{"compound": "liberite (BeLi₂O₄Si)", "system": "temperature: 300", "method": "DFT (r2SCAN)", "lattice thermal conductivity along c at 300 K by the Boltzmann equation in r2SCAN [W/(m K)]": 28.59}
{"compound": "CuGaS₄Zn₂", "space_group": "I4̄", "system": "temperature: 300", "method": "DFT (r2SCAN)", "lattice thermal conductivity in its best direction at 300 K by the Boltzmann equation in r2SCAN [W/(m K)]": 15.83, "mean lattice thermal conductivity with one isotope of each element at 300 K by the Boltzmann equation in r2SCAN [W/(m K)]": 15.89, "share of the heat-carrying phonons' scattering that is by four-phonon collisions at 300 K by the Boltzmann equation in r2SCAN [%]": 14.5, "free path beyond which half of the heat is carried at 300 K by the Boltzmann equation in r2SCAN [nm]": 264.8, "lattice thermal conductivity along a at 300 K by the Boltzmann equation in r2SCAN [W/(m K)]": 15.53, "lattice thermal conductivity along b at 300 K by the Boltzmann equation in r2SCAN [W/(m K)]": 15.53}